Calculated properties

ScBiO₄ [P2/c], reaction: release_O2 | the RPA on a reaction (on r2SCAN's orbitals, with some energies from r2SCAN) (remark: from its rivals and with the correction of another form of a product) | energy required to liberate one O₂ molecule at the RPA level 0.04 eV per molecule
ZnSn2O5 [Cmcm], reaction: release_O2 | the RPA on a reaction (on r2SCAN's orbitals, with some energies from r2SCAN) (remark: from its rivals) | energy required to liberate one O₂ molecule at the RPA level 5.86 eV per molecule